Simulation summary

the aqueous speciation reaction [WO2(OH)2(H2O)2] + H4SiO4 = [WO2(H3SiO4)(OH)(H2O)2] + H2O (ligand, in any protonation state: silicate) was studied in ωB97M-V/SMD//B3LYP-D4 with no outer waters (remark: not checked against measurements, and ωB97M-V/SMD's mean absolute error on binding constants is 8.1 log units), where its log10 of the equilibrium constant at 25 °C equals 1.7 and its standard Gibbs energy of reaction at 25 °C equals -9.8 kJ/mol.
the binding of HF to [MoO(OH)3(H2O)] in water to give [MoOF(OH)2(H2O)2] was studied in ωB97M-V/SMD//B3LYP-D4 with no outer waters (remark: not checked against measurements, and ωB97M-V/SMD's mean absolute error on binding constants is 8.1 log units), where its log10 of the equilibrium constant at 25 °C equals 6.2 and its standard Gibbs energy of reaction at 25 °C equals -35.2 kJ/mol.
Within PBE0-D3(BJ)/SMD//B3LYP-D4 with 12 explicit outer waters, [B(OH)4]⁻ + HF = [BF(OH)3]⁻ + H2O (aqueous) (remark: not checked against measurements, and ωB97M-V/SMD's mean absolute error on binding constants is 1.8 log units) is found to have a log10 of the equilibrium constant at 25 °C of 4.8.
the aqueous equilibrium [SbCl(OH)2] + Cl⁻ + H⁺ ⇌ [SbCl2(OH)(H2O)] was studied in PBE0-D3(BJ)/SMD//B3LYP-D4 with 12 explicit outer waters (remark: not checked against measurements, and ωB97M-V/SMD's mean absolute error on binding constants is 1.8 log units), where its log10 of the equilibrium constant at 25 °C equals 0.3.
Within ωB97M-V/SMD//B3LYP-D4 with 12 explicit outer waters, [TaO(OH)4(H2O)]⁻ + C2H4O2 = [Ta(C2H3O2)(OH)5]⁻ + H2O (aqueous) (ligand, in any protonation state: acetate) (remark: not checked against measurements, and ωB97M-V/SMD's mean absolute error on binding constants is 1.8 log units) is found to have a log10 of the equilibrium constant at 25 °C of 5.4 and a standard Gibbs energy of reaction at 25 °C of -30.8 kJ/mol.
Within ωB97M-V/SMD//B3LYP-D4 with 12 explicit outer waters plus a DLPNO-CCSD(T) correction found without them, the binding of NO3⁻ to [Zr(OH)4(H2O)2] in water with uptake of one H⁺ to form [Zr(NO3)(OH)3(H2O)2] and H2O (ligand, in any protonation state: nitrate) (remark: not checked against measurements, and ωB97M-V/SMD's mean absolute error on binding constants is 1.8 log units) is found to have a log10 of the equilibrium constant at 25 °C of 2.0.
Within PBE0-D3(BJ)/SMD//B3LYP-D4 with 12 explicit outer waters, [Ta(O2)2(OH)2(H2O)]⁻ + H2O2 = [Ta(O2)3(H2O)2]⁻ + H2O (aqueous) (ligand, in any protonation state: peroxide) (remark: not checked against measurements, and ωB97M-V/SMD's mean absolute error on binding constants is 1.8 log units) is found to have a log10 of the equilibrium constant at 25 °C of 4.1.
the aqueous speciation reaction [B(OH)3] + C2H2O4 = [B(C2O4)(OH)(H2O)] + H2O (ligand, in any protonation state: oxalate) was studied in LC-ωPBE-D3(BJ)/SMD//B3LYP-D4 with no outer waters (remark: not checked against measurements, and ωB97M-V/SMD's mean absolute error on binding constants is 8.1 log units), where its log10 of the equilibrium constant at 25 °C equals -3.9.
Within ωB97M-V/SMD//B3LYP-D4 with 12 explicit outer waters plus a DLPNO-CCSD(T) correction found without them, the ligand exchange [TeCl2(OH)2(H2O)] + Cl⁻ + H⁺ ⇌ [TeCl3(OH)(H2O)] + H2O in water (remark: not checked against measurements, and ωB97M-V/SMD's mean absolute error on binding constants is 1.8 log units) is found to have a log10 of the equilibrium constant at 25 °C of -2.1.
the aqueous equilibrium [RuO(H2O)5]²⁺ + NH3 ⇌ [RuO(NH3)(H2O)4]²⁺ + H2O was studied in r2SCAN-D4/SMD//B3LYP-D4 with 12 explicit outer waters (remark: not checked against measurements, and ωB97M-V/SMD's mean absolute error on binding constants is 1.8 log units), where its log10 of the equilibrium constant at 25 °C equals 8.8.
the aqueous equilibrium [Ge(C2O4)(OH)2(H2O)2] + C2H2O4 ⇌ [Ge(C2O4)2(H2O)2] + 2 H2O (ligand, in any protonation state: oxalate) was studied in DLPNO-CCSD(T)/CBS//B3LYP-D4 plus ωB97M-V/SMD solvation with no outer waters (remark: not checked against measurements, and ωB97M-V/SMD's mean absolute error on binding constants is 8.1 log units), where its log10 of the equilibrium constant at 25 °C equals 4.3.
Within DLPNO-CCSD(T)/CBS//B3LYP-D4 plus ωB97M-V/SMD solvation with no outer waters and a literature proton hydration energy, the aqueous equilibrium [Zr(OH)2(H2O)6]²⁺ + Cl⁻ + H⁺ ⇌ [ZrCl(OH)(H2O)6]²⁺ + H2O (remark: not checked against measurements, and ωB97M-V/SMD's mean absolute error on binding constants is 8.1 log units) is found to have a log10 of the equilibrium constant at 25 °C of 7.8.
the aqueous equilibrium [AsO2(OH)2]⁻ + C2H5NO2 + H2O ⇌ [As(C2H4NO2)(OH)5]⁻ (ligand, in any protonation state: glycinate) was studied in ωB97M-V/C-PCM//B3LYP-D4 with no outer waters (remark: not checked against measurements, and ωB97M-V/SMD's mean absolute error on binding constants is 8.1 log units), where its log10 of the equilibrium constant at 25 °C equals -4.1.
the aqueous speciation reaction [Zr(OH)4(H2O)2] + H4SiO4 = [Zr(H3SiO4)(OH)3(H2O)2] + H2O (ligand, in any protonation state: silicate) was studied in r2SCAN-D4/SMD//B3LYP-D4 with 12 explicit outer waters (remark: not checked against measurements, and ωB97M-V/SMD's mean absolute error on binding constants is 1.8 log units), where its log10 of the equilibrium constant at 25 °C equals 3.8.
Within ωB97M-V/SMD//B3LYP-D4 with 12 explicit outer waters plus a DLPNO-CCSD(T) correction found without them, the aqueous equilibrium [VO2(H2O)4]⁺ + Cl⁻ + H⁺ ⇌ [VOCl(OH)(H2O)3]⁺ + H2O (remark: not checked against measurements, and ωB97M-V/SMD's mean absolute error on binding constants is 1.8 log units) is found to have a log10 of the equilibrium constant at 25 °C of -8.2.
the aqueous speciation reaction [Sb(OH)3] + C4H6O6 = [Sb(C4H4O6)(OH)(H2O)] + H2O (ligand, in any protonation state: L-tartrate) was studied in LC-ωPBE-D3(BJ)/SMD//B3LYP-D4 with no outer waters (remark: not checked against measurements, and ωB97M-V/SMD's mean absolute error on binding constants is 8.1 log units), where its log10 of the equilibrium constant at 25 °C equals 2.8.